Crystal	Space group	System	Method	Remark	Substitution energy [eV]
intermetallic PdCu₄In	F4̄3m	Mg dopant on an In site (MgIn), 1 in 4	r2SCAN	-	-0.3
B11 AuTi	-	Zn dopant on an Au site (ZnAu), 1 in 16	HSE06	-	0.3
HfZrNi₂Ge₄ (hafnium zirconium nickel germanide)	P4mm	Mn dopant on a Ni site (MnNi), 1 in 8	GAM	-	1.1
MoN (molybdenum nitride)	P6₃/mmc	Fe dopant on a Mo site (FeMo) (site 2 of 2), 1 in 16	BEEF-vdW	-	1.0
In₃Te₄ (indium telluride)	R3̄m	Rh dopant on an In site (RhIn) (site 2 of 2), 1 in 12	r2SCAN+rVV10	-	0.2
MoS₃Se₇Ta₄	Cm	N dopant on a S site (NS) (site 1 of 3), 1 in 9	r2SCAN+SOC	doubtful: it includes the strain energy of another functional's geometry	1.5
SrCuBi	P-6m2	Sb substituting for Bi, 1 in 8	r2SCAN	-	-0.6
In₃NP₂	Imm2	Se dopant on a P site (SeP), 1 in 10	LDA	doubtful: it includes the strain energy of another functional's geometry	-0.3
HfPtS₂Se₂	P3̄m1	Sb dopant on a Se site (SbSe), 1 in 8	LDA	doubtful: it includes the strain energy of another functional's geometry	1.0
CGe₂Si₂	Imm2	Al dopant on a Si site (AlSi) (site 1 of 4), 1 in 20	HSE06	doubtful: it includes the strain energy of another functional's geometry	0.6
La₂W₃O₁₂ (lanthanum tungsten oxide)	C2/c	Cu dopant on a W site (CuW) (4-fold site), 1 in 6	PBEsol	-	11.6
intermetallic Au₆In	P4/mmm	Cd dopant on an In site (CdIn), 1 in 4	HSE06	doubtful: it includes the strain energy of another functional's geometry	-0.1